DFT results

formula, space group, experiment, method, remark, result
"film of Mg(0001) (P6₃/mmc) on CrB(010) (Cmcm), fit 3", -, -, r2SCAN+rVV10, -, work of interfacial separation 3.35 J/m^2; shortest interfacial contact distance 2.46 angstrom; contact potential difference Φ(Mg) − Φ(CrB) -0.337 eV
NaInSe₂(101̄4) (R3̄m) with a Ba₄Sb₂O(001) (I4/mmm) overlayer, -, -, r2SCAN+rVV10 with HSE06 band edges, -, VBO (Ba₄Sb₂O − NaInSe₂) 1.79 eV; CBO (Ba₄Sb₂O − NaInSe₂) 0.964 eV
film of ZrRu(100) (Pm3̄m) on Cu₂HgSiSe₄(010) (Pmn2₁), -, -, r2SCAN+rVV10, this method failed a lab check: work of separation, work of interfacial separation 2.71 J/m^2
Ag(111) on Sr-ended SrSnO3(010) (orthorhombic perovskite structure), -, -, r2SCAN+rVV10, this method failed a lab check: a work of adhesion's change between two substrates, "work of separation (WoS) 0.700 J/m^2; effective work of adhesion min(W_sep, 2γ_metal) 0.705 J/m^2; contact angle (CA) 116 °"
Ca(OH)2 on MoSTe, -, -, r2SCAN+rVV10, -, interfacial binding energy (E_b) 13.8 meV/Å²; interlayer spacing 2.63 angstrom; interfacial dipole step ΔV -0.171 eV
film of amorphous ZrₓGe₁₋ₓO₂ (x = 0.9) on GaN, -, -, r2SCAN with hybrid band edges, a learned potential made the glass; this method failed a lab check: barrier for electrons, CBO (Zr₀.₉Ge₀.₁O₂ relative to GaN) 1.35 eV
"K₀.₅Ag₀.₅Ta₀.₅Nb₀.₅O₃/KₓAg₁₋ₓNbO₃ (x = 0.5), (001) orientation, at the in-plane lattice constant of K₀.₅Ag₀.₅Ta₀.₅Nb₀.₅O₃", -, -, a dielectric-dependent hybrid with spin–orbit coupling, this method failed a lab check: barrier for electrons, CBO (K₀.₅Ag₀.₅NbO₃ − K₀.₅Ag₀.₅Ta₀.₅Nb₀.₅O₃) -0.299 eV
Ti₂Sn₃, No. 64, -, r²SCAN, -, density 7.17 g/cm3; energy relative to the most stable decomposition products -12 meV atom⁻¹; atomization energy per atom 4.13 eV atom⁻¹; N(E_F) 0.39 per eV per atom
film of RuO₂(100) (P4₂/mnm) on BaTiO₃(112̄0) (R3m), -, -, r2SCAN+rVV10, -, shortest interfacial contact distance 1.92 angstrom; interface dipole barrier 1.06 eV
LaOBr/ZrSeS vdW heterojunction, -, -, HSE06 with r2SCAN's spin-orbit shift, -, theoretical E_g(ZrSeS) 1.38 eV; theoretical E_g(LaOBr) 5.54 eV
SrAl₄O₇(100) (C2/c) with an InSe(0001) (R3m) overlayer, -, -, r2SCAN+rVV10 with HSE06 band edges, -, VBO (InSe − SrAl₄O₇) 0.861 eV; CBO (InSe − SrAl₄O₇) -3.61 eV
Tl(0001) on LiF(001) (rock salt structure), -, -, r2SCAN+rVV10 with HSE06 band edges, -, E_c − E_F at the interface 5.72 eV
Y₄PuSe₅, No. 71, -, r²SCAN, -, formation energy per atom -2.0 eV atom⁻¹
MgO(100) (Fm3̄m) with a BeO(101̄0) (P6₃mc) overlayer, -, -, r2SCAN+rVV10 with HSE06 band edges, -, VBO (BeO − MgO) -1.16 eV; CBO (BeO − MgO) 1.74 eV
WSe₂(0001) (P6₃/mmc) with a RbI(100) (Fm3̄m) overlayer, -, -, r2SCAN+rVV10 with HSE06 band edges, -, VBO (RbI − WSe₂) -0.945 eV; CBO (RbI − WSe₂) 2.25 eV
Bi₂O₂Se(112) (I4/mmm) with a Ca₃SiO(110) (Pnma) overlayer, -, -, r2SCAN+rVV10 with HSE06 band edges, -, VBO (Ca₃SiO − Bi₂O₂Se) 1.72 eV; CBO (Ca₃SiO − Bi₂O₂Se) 1.32 eV
FeIr, No. 221, -, r²SCAN, -, theoretical band gap E_g 0.0 eV
film of NdGa₂(101̄2) (P6/mmm) on CrN(100) (Fm3̄m), -, -, r2SCAN+rVV10, this method failed a lab check: work of separation, work of interfacial separation 2.00 J/m^2
film of Ru(0001) (P6₃/mmc) on SbI₃(0001) (R3̄), -, -, r2SCAN+rVV10, -, shortest interfacial contact distance 2.66 angstrom; interface dipole barrier 0.421 eV
Ag/ZnSe(110) metal-semiconductor junction, -, Ag on ZnSe: Schottky barrier for electrons = 1.21 eV (300 K), r2SCAN with HSE06 band edges, this method failed a lab check: a barrier's change between two contacts on one III–V crystal; this method failed a lab check: a barrier's change between two nitrides or other such compounds on Si or Ge, E_c − E_F at the interface 1.09 eV; E_F − E_v at the interface 1.20 eV
Ge₄As₂Te₇(0001) (R3̄m) contacted by PtGe₂(010) (Pnnm), -, -, r2SCAN+rVV10 with HSE06 band edges, this method failed a lab check: a barrier's change between two metals on one substrate, E_F − E_v at the interface 0.134 eV
Pr₃Rh₂Tl₃, No. 189, -, r²SCAN, -, density 10.14 g/cm3; energy relative to the most stable decomposition products 23 meV atom⁻¹; N(E_F) 0.65 per eV per atom
"film of Ni(110) (Fm3̄m) on HfO₂(001) (P4₂/nmc), fit 2", -, -, r2SCAN+rVV10, -, shortest interfacial contact distance 1.89 angstrom; interface dipole barrier 0.266 eV
CuScSeS, No. 12, -, r²SCAN, -, cell volume per atom 20 A^3/atom
BaMg₂P₂(101̄1) (P3̄m1) contacted by Ti₂AlC(0001) (P6₃/mmc), -, -, r2SCAN+rVV10 with HSE06 band edges, this method failed a lab check: a barrier's change between two metals on one substrate, E_c − E_F at the interface -0.0532 eV; E_F − E_v at the interface 1.81 eV
film of NaScO₂(0001) (R3̄m) on CuGaSe₂(101) (I4̄2d), -, -, r2SCAN+rVV10, -, work of interfacial separation 0.292 J/m^2; shortest interfacial contact distance 2.95 angstrom; interface dipole barrier -2.14 eV
Pnma LaRhO3(100) on Pm-3m SrTiO3(110), -, -, r2SCAN+rVV10 with HSE06 band edges, -, VBO (LaRhO₃ − SrTiO₃) 1.15 eV; CBO (LaRhO₃ − SrTiO₃) -0.0398 eV
P-3m1 HfS2(0001) on Fm-3m PbSe(100), -, -, r2SCAN+rVV10, -, work of interfacial separation 0.355 J/m^2; shortest interfacial contact distance 3.45 angstrom; interface dipole barrier 0.579 eV
"YInO₃/Y₀.₅Bi₀.₅Ga₀.₇₅Lu₀.₂₅O₃, (001) orientation, at the in-plane lattice constant of Y₀.₅Bi₀.₅Ga₀.₇₅Lu₀.₂₅O₃", -, -, a dielectric-dependent hybrid with spin–orbit coupling, this method failed a lab check: barrier for electrons, CBO (Y₀.₅Bi₀.₅Ga₀.₇₅Lu₀.₂₅O₃ − YInO₃) -0.118 eV
R-3m RbHoO2(10-14) on Cmcm InBr(111), -, -, r2SCAN+rVV10 with HSE06 band edges, 4f levels left out, VBO (RbHoO₂ − InBr) -1.92 eV; CBO (RbHoO₂ − InBr) 1.84 eV
"P-4m2 AlInP2(001) [zincblende (100)] on P63/mmc CuScO2(11-22), fit 4", -, -, r2SCAN+rVV10 with HSE06 band edges, -, VBO (AlInP₂ − CuScO₂) 0.669 eV; CBO (AlInP₂ − CuScO₂) -0.796 eV
SnS₂/WTeSe vdW heterojunction, -, -, r2SCAN+rVV10 with HSE06 band edges, -, CBO (SnS₂ − WTeSe) -0.986 eV